## Nb$_{2}$CN (P$\bar{3}$m1, #164), P-3m1 order with 8% unlike pairs
PET-OMat-S (machine-learned potential) results
formation energy per atom: -0.77 eV atom⁻¹

## InScO3 (C2/m)
RPBE results
formation energy per atom: -2.35 eV atom⁻¹

## Sc$_{3}$YIn$_{2}$Ga$_{3}$N$_{9}$ (P31m, #157)
SevenNet-0 (machine-learned potential) results
formation energy per atom: -0.78 eV atom⁻¹

## Bi$_{3}$SbTe$_{6}$ (R3m, #160)
PET-MAD-S 1.6 (machine-learned potential) results
remark: doubtful: it includes the strain energy of another functional's geometry
formation energy per atom: -0.23 eV atom⁻¹

## TiSn$_{2}$S$_{3}$Se$_{3}$, atomically thin sheet
WC results
formation energy per atom: -0.60 eV atom⁻¹

## PbAl$_{2}$ZrO$_{6}$ (P4/mmm, #123)
SCAN results
formation energy per atom: -2.87 eV atom⁻¹

## BaSn$_{3}$O$_{4}$, atomically thin sheet
SCAN results
remark: doubtful: it includes the strain energy of another functional's geometry
formation energy per atom: -1.62 eV atom⁻¹

## Ta$_{4}$Cr$_{2}$N$_{3}$ (C2/m, #12)
r²SCAN results
remark: doubtful: it includes the strain energy of another functional's geometry
formation energy per atom: -0.76 eV atom⁻¹

## Ag$_{4}$InGe (P$\bar{6}$m2, #187)
GGA-PBE results
formation energy per atom: 0.08 eV atom⁻¹

## Y$_{2}$MgP$_{2}$Br$_{2}$ (R3m, #160)
GGA-PBE results
formation energy per atom: -1.33 eV atom⁻¹

## Na$_{2}$FBr (Pmmn, #59)
PET-MAD-S 1.6 (machine-learned potential) results
formation energy per atom: -2.32 eV atom⁻¹

## SiC (P63/mmc)
GGA-PBEsol results
formation energy per atom: 0.44 eV atom⁻¹
expt.: SiC (phase not stated): formation enthalpy = -65.3 kJ/mol (298 K, marked uncertain)

## Ru2Si (P-62m)
GGA-PBEsol results
formation energy per atom: -0.33 eV atom⁻¹

## NaNbSe$_{3}$ (R3c, #161)
GGA-PBEsol results
formation energy per atom: -0.71 eV atom⁻¹

## Ge3SSeTe (Cm, No. 8)
GGA-PBE results
formation energy per atom: -0.15 eV atom⁻¹

## Ti$_{2}$ZrVSi$_{4}$ (Pmmm, #47)
GGA-PBEsol results
formation energy per atom: -0.53 eV atom⁻¹